Q: What does HSE06 give for aluminum incorporated on the zinc sublattice in ZnTe [No. 216] (ground-state structure at each charge state q) (remark: not checked against measurements)?
A: The relaxation volume (charge +1, Fermi level at the valence band top) is 6.0 Å³, the relaxation volume (charge +1, Fermi level at the conduction band bottom) is 23.5 Å³, the slope of the formation energy with tensile biaxial strain in the (001) plane (charge +1, Fermi level at the valence band top) is -16 meV/% and the slope of the formation energy with tensile strain under uniaxial stress along [110] (charge +1, Fermi level at the valence band top) is -8 meV/%.

Q: What does harmonic transition-state theory on optB88-vdW//rev-vdW-DF2 give for the reaction Rh(acac)(CO)2* → Rh(CO)2* + acac* on Rh(211) precovered with 1.7 acac per nm² (1.78 nm² cell, acac: acetylacetonate) (remark: the same calculation in rev-vdW-DF2 missed its lab check on clean surfaces' barriers; may be too fast, as any rise to the separated fragments isn't counted)?
A: The log10 of the forward rate constant in s⁻¹ (200 °C) is 5.5, the log10 of the forward rate constant in s⁻¹ (300 °C) is 6.6 and the log10 of the forward rate constant in s⁻¹ (400 °C) is 7.4.

Q: What does r2SCAN+rVV10 give for the band of the C-C stretch of CH bonded to two C and Mo (mixed with the bend of CH bonded to two C and two Mo; the highest in wavenumber of 3 such; 2 modes per cell) at the reacting site after the step aniline → NHPh* + H* (aniline dissociates at a bond to H) on pristine Mo(110) (slab model with a cell area of 1.1 nm²) (remark: such values missed their lab check in r2SCAN+rVV10; the product may have lower forms)?
A: The harmonic wavenumber (intensity-weighted mean) is 1428 cm-1 and the harmonic wavenumber with D in place of H is 1378 cm-1.

Q: What does HSE06 give for a Ga dangling bond (backed by three N) after H addition, near the interface of Si₃N₄ on the polar faces of GaN (Si₃N₄/GaN interface 1, gallium-polar (0001) orientation of the GaN, 0.6 Å into the GaN) (remark: one site in one model; a lower structure may be missing; a form with H as a separate proton is probably lower; not checked against measurements)?
A: The binding energy (positive if bound) relative to a free H atom (charge 0 before and after) is 3.32 eV and the binding energy (positive if bound) relative to a free H atom (Fermi level at the VBM of GaN) is 0.77 eV.

Q: What does r2SCAN give for an O atom (bonded to 4 Zn; 3.28 Å from the defect) at an O vacancy holding one H (charge +1; as H on metal; the missing O was bonded to 1 Ga and 2 Zn; nearest metals Ga at 1.8 Å, Zn at 1.9 Å, Zn at 2.4 Å, Zn at 3.3 Å and Zn at 3.4 Å) in gallium zinc oxide (amorphous, 1 Ga per 2 Zn) (remark: not checked against measurements; a learned potential made the glass; without the cell's charged background, about 0.2 eV higher per unit of positive charge; with the core hole its sign may differ)?
A: The initial-state O 1s binding-energy shift (relative to its element's mean in the defect-free film) is 0.54 eV and the initial-state O 1s binding-energy shift (relative to the same atom without the defect) is 0.30 eV.

Q: What does r2SCAN+rVV10 give for an initially clean SrO-ended tetragonal SrTiO₃(001) slab in which 5.0 O nm⁻² have each been replaced by 2 Cl (in-plane supercell area: 1.21 nm2) (remark: a rebuilt layer, which a real surface needn't reach)?
A: The mean Bader charge before the modification (lifted surface Sr bonded to 5 Cl of the added atoms) is 1.61 e, the mean Bader charge after the modification (lifted surface Sr bonded to 5 Cl of the added atoms) is 1.64 e, the mean length of the intact back bonds to O before the modification (lifted surface Sr bonded to 5 Cl of the added atoms) is 2.754 Å and the mean length of the intact back bonds to O after the modification (lifted surface Sr bonded to 5 Cl of the added atoms) is 2.491 Å.

Task: estimate the LAK ΔSCF on r2SCAN geometries result for a Ga atom (with a share of the trapped electrons; neighbours O at 1.93, 1.99, 2.00 and 2.01 Å; nearest metal Ga at 2.54 Å; 2.54 Å from the defect) at interstitial H (charge -1; as a hydroxyl; nearest metals Ga at 2.4 Å, Ga at 2.5 Å, Ga at 2.7 Å, Ga at 2.7 Å and Ga at 2.8 Å) in amorphous Ga2O3 (remark: not checked against measurements; a learned potential made the glass; metals trap two of the electrons; without the cell's charged background, about 0.2 eV higher per unit of positive charge).
Answer: core-level Ga 2p binding-energy shift (relative to its element's mean in the defect-free film) -0.50 eV

Task: estimate the DD-PBE0 on HSE06 geometries result for the complex formed by magnesium incorporated on the silicon sublattice and phosphorus incorporated on the silicon sublattice in 4H-SiC (4H polytype, charge +1, spin 1, on the quasi-cubic site of Si and the quasi-cubic site of Si, about C1 symmetry, nucleus: Mg with 4 C at 2.08 to 2.15 Å, part of the defect, 2.15 Å from the atom with the most spin).
Answer: quadrupole coupling eQVzz/h of ²⁵Mg -12.8 MHz and net spin on the atom (in its Voronoi cell) 0.098 electrons

Q: What does r2SCAN+rVV10 on rev-vdW-DF2 geometries give for an ordered monolayer of the carboxylic acid C7H6O2 (R-COOH → RCOO* + H*, R = phenyl, H* on a surface anion) on clean MgO(100) surface (remark: not checked against measurements; a small difference, which magnifies errors)?
A: The reaction energy per added molecule (on going from 3.25 to 3.79 per nm², negative if favourable) is -2.7 eV and the reaction energy per added molecule (on going from 3.79 to 4.55 per nm², negative if favourable) is -1.7 eV.

Q: What does HSE06 ΔSCF on r2SCAN geometries give for an O atom (neighbours Ga at 1.80 Å (which has 4 O), Ga at 1.82 Å (3 O); 3.84 Å from the defect) at an O vacancy holding one H (charge -1; as H on metal; the missing O was bonded to 2 In, 1 Ga and 1 Zn; nearest metals Zn at 2.0 Å, Ga at 2.1 Å, In at 2.3 Å, In at 2.5 Å and In at 3.2 Å) in amorphous oxide with a metal composition of In:Ga:Zn = 3:1:1 (remark: not checked against measurements; a learned potential made the glass; it may ionize in a larger cell; metals trap two of the electrons, and in HSE06 such forms are almost never as stable as charge +1; without the cell's charged background, about 0.2 eV higher per unit of positive charge)?
A: The core-level O 1s binding-energy shift (relative to its element's mean in the defect-free film) is -0.95 eV.

Task: estimate the optB88-vdW//rev-vdW-DF2 result for the dissociation of adsorbed CH₃CHNCH₃ into adsorbed CH₃CNCH₃ and H on Ni/Si-terminated NiSi(010) (b < a < c setting) (remark: the same calculation in rev-vdW-DF2 missed its lab check).
Answer: activation barrier from the adsorbed reactant 0.75 eV and energy of the transition state relative to the gas-phase reactant -1.48 eV

Q: What does r2SCAN give for Mg on Ga's site next to interstitial Be in wurtzite GaN [P63mc] (charge +1, Cs symmetry, local vibrational mode: the 4th highest of 8, in a phonon gap) (remark: its lab check passed, but had no case like this)?
A: The harmonic wavenumber is 501 cm-1.

Task: estimate the PBEsol ΔSCF on r2SCAN+rVV10 geometries result for a Ga atom (bonded to 3 C, and to O of the surface) of intact adsorbed GaMe3 on clean m-ZrO₂(1̄11) (θ = 0.75 nm⁻²) (remark: not checked against measurements).
Answer: core-level Ga 2p3/2 binding-energy shift (relative to Ga bonded to 3 C in gaseous GaMe3) -1.64 eV

Q: What does r2SCAN with HSE06 band edges give for a cobalt interstitial in cubic Y₂O₃ [No. 206] (remark: a lower state may be missing; less sure for a partly filled d or f shell; the host's gap may be too narrow)?
A: The transition level above valence band (+2/+1) is 2.57 eV, the transition level below conduction band (+2/+1) is 3.08 eV, the transition level above valence band (+1/-1) is 4.65 eV and the transition level below conduction band (+1/-1) is 1.00 eV.

Task: estimate the binary-encounter-Bethe (BEB) theory on G0W0 levels//ωB97X-D3(BJ) result for gaseous WF3Cl2 (name: dichlorotrifluorotungsten) (remark: not checked against measurements).
Answer: total electron-impact ionization cross section at 70 eV 13.8 Å², total electron-impact ionization cross section at 100 eV 14.0 Å², total electron-impact ionization cross section at 200 eV 11.8 Å², total electron-impact ionization cross section at 500 eV 7.32 Å² and total electron-impact ionization cross section at 1000 eV 4.54 Å²

Task: estimate the r2SCAN result for interstitial H near the interface of amorphous Al2O3 on ZnO(11-20) (distance to interface 1 = 1.9 Å, in a-Al₂O₃, CN(O) = 1 at q = +1, CN(Al) = 1 at q = -1) (remark: one site in one model; a metastable level in HSE06; the same calculation in HSE06 missed its lab check).
Answer: transition level above valence band of ZnO (0/-1) 0.83 eV

Task: estimate the r2SCAN on HSE06 geometries result for the complex formed by boron incorporated on the aluminum sublattice and magnesium incorporated on the aluminum sublattice in 2H-AlN (charge 0, spin 1/2, about Cs symmetry, nucleus: Al with 4 N at 1.84 to 1.89 Å, 1.89 Å from the atom with the most spin, mean of 2 alike) (remark: the isotropic part lacks core polarization).
Answer: isotropic ²⁷Al hyperfine coupling a -28.0 MHz and axial ²⁷Al hyperfine coupling b (A∥ = a + 2b) 0.88 MHz

Task: estimate the LDA result for a (001)-stacked superlattice of perovskite-structured SrTiO₃ and LaScO₃ (1:1 layering, zero stress, Pc, pc axes labelled a ≤ b, monodomain at 0 K, strain held fixed) (remark: the same calculation in r2SCAN+rVV10 missed its lab check; the cell is polar, so this may be a frozen ferroelectric's response; omits the quantum motion that keeps real SrTiO3 non-polar).
Answer: lowest principal static permittivity 34.2, middle principal static permittivity 58.7 and highest principal static permittivity 62.9

Q: What does ωB97M-V/SMD//B3LYP-D4 with no outer waters give for the monocation [Pd(C₂H₆NO)(H₂O)₂]⁺ in water solution (square planar, singlet, ligand bound by 1 alcohol O and 1 amine N; ligand, in any protonation state: ethanolamine)?
A: The Wiberg bond order from Pd to the ligand's alcohol O is 0.54, the Wiberg bond order from Pd to the ligand's amine N is 0.46 and the Wiberg bond order from Pd to water is 0.23.

Task: estimate the PBEsol on HSE06 geometries result for N on O's site next to a vacancy of In in bixbyite In2O3 [Ia-3] (charge 0, spin 1, on the In site with 6 O at a mean 2.19 Å, about C1 symmetry) (remark: such values missed their lab check; not corrected for spin contamination).
Answer: zero-field splitting D (spin-spin part only) 26767 MHz and size of the zero-field splitting E (spin-spin part only) 299 MHz

Task: estimate the r2SCAN with semicore states result for a Ga atom (bonded to 4 O at 1.81 to 1.89 Å) in amorphous oxide with a metal composition of In:Ga:Zn = 1:2:1 (quenched, defect-free, sample ID 6) (remark: such values missed their lab check; a learned potential made the glass).
Answer: quadrupole coupling C_Q of ⁷¹Ga 16.0 MHz

Q: What does LDA give for neodymium-doped HfO₂ in the polar Pca2_1 phase, Nd on 6.25% of cation sites with compensating V_O on 1.56% of O sites (biaxially strained (-2%) (001) film, single Hf₃₀Nd₂O₆₃ SQS, coherent polarization reversal by exchange of the polar and nonpolar spacer layers) (remark: not checked against measurements)?
A: The switching barrier is 63.7 meV per formula unit, the energy of the reversed state relative to the start, with the dopants left in place is 33.3 meV per formula unit and the spontaneous polarization (half the charge switched along c) is 55.6 μC/cm².

Task: estimate the rev-vdW-DF2 on r2SCAN+rVV10 geometries result for the reaction B-N + HCl → B-Cl + H-N of one molecule with one B-N bond in sp²-bonded amorphous BN (single typical site: bond length 1.44 Å, B under attack with 3 N neighbors, departing N with 3 B neighbors and angles to the bond of 110° and 119°) (remark: barely checked against measurements; the glass is a bond-switching model; probably about 0.2 eV too low, to judge by coupled cluster on molecules; the highest of 2 saddles; a higher saddle may lie on the way).
Answer: transition-state energy (relative to the free gas and the empty glass) 2.03 eV and activation barrier (from the molecule's lowest state beside the bond) 1.73 eV

Q: What does r2SCAN+rVV10 give for SiH₃(NiPr₂) on an initially clean (110) surface of In₀.₅Ga₀.₅As (adsorbed without dissociation, 0.69/nm²) (remark: the alloy is an ordered stand-in)?
A: The net Bader charge on the adsorbate is 0.03 e and the vacuum level shift on adsorption is -0.60 eV.

Task: estimate the r2SCAN-D4//rev-vdW-DF2 result for gaseous Sn3(Me)6S3 in the saturated vapor over solid Sn3(Me)6S3 (molecular crystal, P43212, Z = 4 (primitive cell)) (remark: the same calculation in rev-vdW-DF2 missed its lab check on differences between like compounds; melting and decomposition are ignored; this method overstates metal-organics' vapor pressures, on average over tenfold).
Answer: mole fraction (at the temperature where the vapor pressure is 1 Torr) 1

Q: What does r2SCAN+rVV10 give for a Si atom (in Cl2HSi; bonded to H and 2 Cl, and to N of the surface) of reacted SiHCl3 (split into Cl2HSi (on N and Si) and Cl (on Si)) on clean (0001) surface of β-Si₃N₄ (θ = 0.67 nm⁻²) (remark: the surface is metastable, as it has a lower form; other products may be lower)?
A: The bond length Si-H is 1.45 Å, the shortest bond length Si-Cl is 2.02 Å, the longest bond length Si-Cl is 2.17 Å, the bond length Si-N (to the surface) is 1.70 Å and the height above the adsorbate-free surface's top heavy atom is 1.1 Å.

Q: What does RPBE on rescaled r2SCAN geometries give for a free-standing 0.59 nm thick (001) film of TaAs [No. 109] (4 atomic planes, different top and bottom terminations (top: Ta), ordered array of 8.4 F adatoms per nm² on the upper surface)?
A: The density of states at the Fermi level (per atom of the conductor) is 0.604 states/(eV atom).

Q: What does DD-r2SCAN give for the complex formed by beryllium on a lattice site and magnesium on a lattice site in C [No. 227] (ground-state structure at each charge state q)?
A: The transition level above valence band (-1/-2) is 3.27 eV, the pressure coefficient of the transition level's height above the valence band (-1/-2) is 3 meV/GPa and the pressure coefficient of the transition level's depth below the conduction band (-1/-2) is 2 meV/GPa.

Task: estimate the ωB97X-D3(BJ) result for the transition state of the gas-phase oxygen transfer PtCl₂(CO)₂ + N₂O → PtOCl₂(CO)₂ + N₂ (along the triplet reaction path).
Answer: magnitude of the imaginary frequency 738 cm-1, total Hirshfeld charge on the first reactant's atoms 0.19 e and net spin population on the first reactant's atoms 1.39

Task: estimate the G0W0@ωB97X-D3(BJ)//ωB97X-D3(BJ) result for gaseous Te(OMe) (name: methoxotellurium) (remark: not checked against measurements).
Answer: binding energy of occupied level 7 (counted from the highest, with levels of like energy grouped) 15.8 eV, binding energy of occupied level 8 (counted from the highest, with levels of like energy grouped) 18.9 eV, binding energy of occupied level 9 (counted from the highest, with levels of like energy grouped) 19.7 eV, binding energy of occupied level 10 (counted from the highest, with levels of like energy grouped) 22.6 eV and binding energy of occupied level 11 (counted from the highest, with levels of like energy grouped) 31.0 eV

Task: estimate the r2SCAN result for an O atom (bonded to 1 In and 2 Ga; 3.09 Å from the defect) at an O vacancy holding one H (charge +1; as H on metal; the missing O was bonded to 3 Ga; nearest metals Ga at 1.7 Å, Ga at 2.0 Å, Ga at 2.3 Å, Ga at 3.3 Å and In at 3.5 Å) in indium gallium oxide (amorphous, 1 In per 1 Ga) (remark: not checked against measurements; a learned potential made the glass; without the cell's charged background, about 0.2 eV higher per unit of positive charge; with the core hole its sign may differ).
Answer: initial-state O 1s binding-energy shift (relative to its element's mean in the defect-free film) 0.04 eV and initial-state O 1s binding-energy shift (relative to the same atom without the defect) -0.07 eV

Q: What does HSE06 give for substitutional indium (In_Si) near the interface in an amorphous SiO₂-on-InGaZnO₄ stack, both layers amorphous (5.5 Å deep in the a-SiO₂ layer measured from interface 1, bonded to 4 O) (remark: one site in one model; involves a charge at which the stack's own anions bond to each other; this method missed its lab check; includes rebonding)?
A: The mass-weighted displacement ΔQ between the charge states (+1/0) is 8.3 amu^½ Å.